First-principles data

When LaRu2Al2B (space group P4/mmm, #123) (relaxed using the r2SCAN functional) is calculated with HSE06 hybrid DFT, the a-axis ρ₀λ figure of merit in the constant-mean-free-path approximation is 27.0 ×10⁻¹⁶ Ω m², the ρλ along the c axis at constant λ is 17.1 ×10⁻¹⁶ Ω m² and the ρ×λ figure of merit (constant mean free path, from the isotropic average of the conductivity tensor) is 22.6 ×10⁻¹⁶ Ω m².
We ran RPBE on chlorine substituted for silicon at the (103)[010] symmetrical tilt grain boundary in C11b-structured WSi2 (area per solute atom of 1.00 nm²) (remark: not checked against measurements) and found that its ΔW_sep per solute atom (Rice-Wang), as-cleaved solute site, negative for embrittlement is -3.77 eV.
We ran a collision-limit estimate on r2SCAN-D4//PBE0-D3(BJ) on the gas-phase reaction ZnCl(SMe) → ZnCl + SMe (remark: not checked against measurements) and found that its maximum possible log10 k∞ at 200 °C, k∞ in s⁻¹ is -16.6, its maximum possible log10 k∞ at 300 °C, k∞ in s⁻¹ is -10.6 and its maximum possible log10 k∞ at 400 °C, k∞ in s⁻¹ is -6.4.
We ran DFT (PBEsol) on the Si adatom on Ni/Si-terminated fluorite NiSi2(331) (ideal cut, lowest-energy termination) (remark: the same calculation in r2SCAN missed its lab check on pure metals' adatoms; which defect holds an off-stoichiometry is unsure; this ideal face wouldn't be stable in equilibrium) and found that its diffusion activation energy parallel to [-110], including the defect formation energy, for the stoichiometric crystal at 300 °C is 0.89 eV and its Ea of diffusion ⊥ [-110], formation energy included, stoichiometric crystal at 300 °C is 0.95 eV.
When Sc substituting for Si (Sc_Si) in quartz (silicon dioxide) (space group P3_221, #154) (charge 0, spin 1/2, about C1 symmetry, nucleus: O with 2 Si at 1.60 to 1.63 Å, 2.52 Å from the atom with the most spin) is calculated with DD-PBE0 on HSE06 geometries (remark: HSE06, which gave the structure, may spread the hole too far), the isotropic ¹⁷O HFCC is -6.44 MHz, the ¹⁷O dipolar hyperfine coupling T (A∥ = a_iso + 2T) is -12.0 MHz, the ¹⁷O quadrupolar coupling constant CQ is -5.37 MHz and the Voronoi spin population of the atom is 0.060 electrons.
When gaseous PhNHMe (name: N-methylaniline) is calculated with ωB97M-V//ωB97X-D3(BJ), the vertical ionization potential is 7.58 eV and the adiabatic ionization energy is 7.31 eV.
When dissociative electron attachment to gas-phase PO2Br yielding PO2⁻ + Br is calculated with ωB97M-V//ωB97X-D3(BJ) (remark: not checked against measurements), the 0 K thermochemical threshold energy is -0.66 eV.
We ran BEEF-vdW on rescaled rev-vdW-DF2 geometries on one arsenic atom incorporated on the silicon sublattice of ScSi at 0.4 Å below the scandium-terminated (010) face (axes c < a < b) (remark: the same calculation in rev-vdW-DF2 missed its lab check on pure metals) and found that its substitution energy E_sub with AsH3 gas minus 3/2 H2 as the As reservoir and solid Si as the Si reservoir is -1.10 eV and its segregation energy ΔE_seg referenced to a like site 5.4 Å beneath the surface (negative values favour this site) is -0.19 eV.
We ran rev-vdW-DF2 on a vertical heterostructure of one BN monolayer on one polar α-In2Se3-type Al2Se3 monolayer (√7×√7 on √3×√3 cells, rotated by 11°, the polar layer strained to fit, the polar layer's dipole away from BN, which lies on its sixfold side) (remark: not checked against measurements) and found that its VBM relative to the vacuum level above is -6.015 eV and its E_CBM w.r.t. the vacuum above the top surface is -4.979 eV.
We ran transition-state theory with Eckart tunneling on PW6B95-D3(BJ)//ωB97X-D3(BJ) on the gas-phase reaction HfI4 + cyclo[CH2SiH2CH2SiH2] → Hf(CH2SiH2CH2SiH2I)I3 (second reactant: a molecular model of a carbosilane ring of two Si; surface modeled: a low-k organosilicate) (remark: not checked against measurements; another of the model's groups binds in the highest saddle, which may lie too low) and found that its log10 of the high-pressure-limit rate constant (cm³ molecule⁻¹ s⁻¹) at 100 °C is -25.8, its log10 of the high-pressure-limit rate constant (cm³ molecule⁻¹ s⁻¹) at 200 °C is -23.5, its log10 of the high-pressure-limit rate constant (cm³ molecule⁻¹ s⁻¹) at 300 °C is -22.0 and its log10 of the high-pressure-limit rate constant (cm³ molecule⁻¹ s⁻¹) at 400 °C is -21.0.
We ran r2SCAN+rVV10 on one H2O molecule in a-AlN (lowest-energy solute site in one amorphous cell, centred 1.77 Å from the nearest atom of the solute-free host, minimum solute–host separation r(H–N) = 1.47 Å) (remark: not checked against measurements; a learned potential made the glass; bonds of the glass change; for the intact gas, which may also react with the glass) and found that its solution energy E_sol (gas-phase reference, negative = bound) is 1.61 eV and its change in zero-point energy on dissolution is 0.10 eV.
When a surface Co atom (bonded to 9 Co, and to O and C of the adsorbate; 0.1 Å above the adsorbate-free surface's top heavy atom; one of 2 alike) beside reacted W(CO)6 (split into C5O5W (on Co) and CO (on Co)) on bare (0001)-oriented cobalt surface (surface concentration Γ = 1.19 nm⁻²) is calculated with r2SCAN+rVV10 (remark: other products may be lower), the d_min(Co–Co) is 2.40 Å, the d_max(Co–Co) is 2.52 Å, the d(Co–O_ads) is 2.15 Å and the d(Co–C_ads) is 2.38 Å.
We ran scalar-relativistic LDA on an isolated pair of neutral He and Ga atoms (lowest electronic state found, spin-unrestricted) (remark: unlike r2SCAN's) and found that its net number of unpaired spins at a separation of 0.5 Å is 1.
When an N atom (in C6H6N; bonded to H and C, and to 2 Mo of the surface) of the adsorbed product of the step aniline → NHPh* + H* (aniline dissociates at a bond to H) on bare (110)-oriented molybdenum surface (surface concentration Γ = 0.89 nm⁻²) is calculated with r2SCAN ΔSCF on r2SCAN+rVV10 geometries (remark: its lab check passed, but had no case like this; the product may have lower forms), the N 1s XPS peak position on a Fermi-referenced binding-energy scale calibrated with one measured line is 398.49 eV.
When polar orthorhombic (Pca21) Hf0.25Zr0.75O2 with uncompensated vacancies on 3.12% of the O sites (stress-free, one quasi-random Zr24Hf8O62 cell, single domain, axis 1 the long one and 3 along the polarization as counted from fluorite) is calculated with HSE06 hybrid DFT (remark: not checked against measurements), the stiffness matrix element C44 is 91 GPa, the stiffness matrix element C55 is 85 GPa and the stiffness matrix element C66 is 126 GPa.
When oxygen-vacancy–sulfur complex near the interface of an amorphous Al2O3 film on amorphous InGaZnO4 (within non-crystalline Al2O3, 0.4 Å from interface no. 2) is calculated with TASK (remark: one site in one model; a metastable level in HSE06; the defect moves or rebonds away from this site; includes a wider rearrangement of the stack; its depth differs with its charge; the same calculation in HSE06 missed its lab check), the thermodynamic transition level ε(+4/+3) relative to the valence band maximum of amorphous InGaZnO4 is 1.04 eV.
When an O atom (bonded to 1 In, 1 Ga and 2 Zn; 3.34 Å from the defect) at an O vacancy holding one H (charge +1; as H on metal; the missing O was bonded to 1 In, 1 Ga and 1 Zn; nearest metals Ga at 1.7 Å, Zn at 2.1 Å, In at 2.3 Å, Zn at 2.8 Å and Zn at 3.0 Å) in amorphous InGaZnO4 is calculated with r2SCAN meta-GGA (remark: not checked against measurements; a learned potential made the glass; without the cell's charged background, about 0.2 eV higher per unit of positive charge; with the core hole its sign may differ), the initial-state O 1s core-level shift (CLS) from the mean O binding energy in the defect-free film is 0.75 eV and the initial-state O 1s core-level binding energy shift relative to the same atom in the defect-free structure is 0.39 eV.
When the gas-phase dissociative ionization e⁻ + AlMeBr2 → AlMeBr⁺ + Br + 2 e⁻ is calculated with CCSD(T)//ωB97X-D3(BJ) (remark: not checked against measurements), the 0 K thermochemical threshold energy is 11.23 eV.
When Co substituting for Si (Co_Si) in 4H-silicon carbide (space group P6_3mc, #186) (at the h site of Si, total magnetic moment 0 μ_B for q = +1 and 1 μ_B for q = 0) is calculated with DD-r2SCAN (remark: a lower electronic state was found; such values missed their lab check), the vertical emission energy for radiative electron capture at charge state +1 is 2.12 eV, the vertical absorption energy for exciting an electron from the defect at charge 0 to the conduction band is 2.99 eV, the photon energy of vertical emission on hole capture at charge 0, if radiative is 0.51 eV and the vertical valence-band-to-defect transition energy, initial charge +1 is 1.38 eV.
When a C atom (in C5H5; bonded to H and 2 C, and to Ir of the surface; C-C 1.49 Å, C-surface Ir 2.11 Å) of the adsorbed product of the step RuCp2 → Ru(C5H5)* + C5H5* on bare Ir(111) (coverage 0.98 per nm²) is calculated with PBEsol ΔSCF on r2SCAN+rVV10 geometries (remark: its lab check passed, but had no case like this; the product may have lower forms), the C 1s XPS peak position on a Fermi-referenced binding-energy scale calibrated with one measured line is 284.06 eV.
When the vacancy-mediated jump of one Ag solute atom into an adjacent vacant Ru site in ruthenium metal (space group P6_3/mmc, #194) (hop length 2.64 Å, hop vector (0.33, 0.67, 0.5) in units of the lattice vectors a, b, c) is calculated with DFT (PBEsol) (remark: not checked against measurements), the activation barrier for the jump is 1.48 eV.
We ran r2SCAN+rVV10 on a surface Ga atom (bonded to 4 N; 2.5 Å below the surface's top heavy atom; one of 6 alike) of GaN(10-10), with one F on each top Ga and one H on each top N and found that its minimum Ga–N bond length is 1.93 Å and its d_max(Ga–N) is 1.95 Å.
When gaseous Ti(C18H15As)Cl4 (C18H15As has SMILES c1ccc([As](c2ccccc2)c2ccccc2)cc1) (from the crystal with space group P21/c, 4 formula units per primitive cell) is calculated with rev-vdW-DF2, the total dipole moment is 6.03 D, the mean r(Ti–Cl) is 2.221 Å and the mean r(Ti–As) is 2.839 Å.
We ran RPBE on a substitutional Ge dopant (Ge_Ni) in nickel (space group Fm-3m, #225) (remark: this method missed its lab check) and found that its ΔEf at a hydrostatic volume change ΔV/V0 = -1.5% is 38 meV, its ΔEf at a hydrostatic volume change ΔV/V0 = +1.5% is -36 meV, its change in defect formation energy at -2% biaxial strain in the (111) plane is 68 meV, its change in defect formation energy at +2% biaxial strain in the (111) plane is -71 meV, its strain-induced shift in formation energy, uniaxial stress along [100], ε = -1% is 7 meV and its strain-induced shift in formation energy, uniaxial stress along [100], ε = +1% is -8 meV.
We ran r2SCAN+rVV10 on Sr-doped polar orthorhombic HfO2 (Pca2₁) with Sr on 3.12% of cation sites and charge-compensating vacancies on 1.56% of O sites (coherent with the (111) plane of the polar phase at -3% biaxial strain, in its own most stable orientation, one SQS supercell (Hf31SrO63)) (remark: not checked against measurements) and found that its energy referenced to the polar Pca21 film is -0.3 meV per formula unit.
We ran HSE06 hybrid DFT on Fe substituting for In (Fe_In) in bixbyite indium sesquioxide (charge 0, spin 5/2, on the In site with 6 O at a mean 2.19 Å, about C2 symmetry, nucleus: In with 6 O at 2.12 to 2.24 Å, 3.35 Å from the atom with the most spin, mean of 2 alike) and found that its Voronoi spin population of the atom is 0.001 electrons and its l = 1 component of the spin population in the atom's PAW sphere is 0.001 electrons.
We ran ωB97M-V//ωB97X-D3(BJ) on gaseous Ru(C2H4)⁻ (doublet, anion of: (ethylene)ruthenium) (remark: spin-contaminated) and found that its quartet–doublet electronic energy gap (EQ − ED) is 0.20 eV.
We ran r2SCAN-D4//ωB97X-D3(BJ) on the dissociative (e,2e) reaction of gas-phase TaFCl3 leading to neutral TaCl3 and the F⁺ ion (remark: not checked against measurements; a ground state's spin is unsure) and found that its 0 K thermochemical threshold energy is 23.49 eV.
When an O atom (bonded to 2 In and 1 Ga; 3.31 Å from the defect) at an O vacancy holding one H (charge +1; as H on metal; the missing O was bonded to 2 In and 2 Ga; nearest metals Ga at 1.8 Å, Ga at 2.1 Å, In at 2.5 Å, In at 2.5 Å and Zn at 3.2 Å) in amorphous mixed oxide of indium, gallium and zinc in the atomic proportions 4:2:3 is calculated with r2SCAN meta-GGA (remark: such values missed their lab check; a learned potential made the glass), the C_Q (e²qQ/h) of ¹⁷O is 5.06 MHz and the asymmetry parameter η of the electric field gradient tensor is 0.49.
When the reaction ethanedithiol → HS* + C2H4* + HS* (in which further bonds part too; ethanedithiol = 1,2-ethanedithiol) on Cu (111), bare (cell footprint 0.88 nm²) is calculated with r2SCAN+rVV10, the C–S separation at the saddle point for the bond that breaks is 2.16 Å and the lower limit of the transition-state imaginary frequency is 423 1/cm.
When zb-ZnO:Mg with Mg on 8.33% of cation sites (fully relaxed, single Zn44Mg4O48 SQS) is calculated with r2SCAN+rVV10, the cell volume per cation is 23.39 Å3.
When the reaction [C5H14NSi]* + Hf(OiPr)4 → OiPr* + [C5H14NSi]Hf(OiPr)3* (Hf(OiPr)4 = tetraisopropoxohafnium) at a full inhibitor layer of (dimethylamino)trimethylsilane (bound by SiMe3(NMe2) → SiC5H14N* + ½ H2; 2.0 per nm²) on W (110), bare (surface cell area 1.48 nm², p = 10 Pa) is calculated with transition-state theory on optB88-vdW//r2SCAN+rVV10 (remark: not checked against measurements; the product can fall back, so it assumes a further step that takes 1 s; with estimated vibrations), the log10 of the site-normalised net rate (s⁻¹) at 150 °C, parallel reactions not considered is -21.0, the log10 of the site-normalised net rate (s⁻¹) at 250 °C, parallel reactions not considered is -18.3 and the log10 of the site-normalised net rate (s⁻¹) at 350 °C, parallel reactions not considered is -18.1.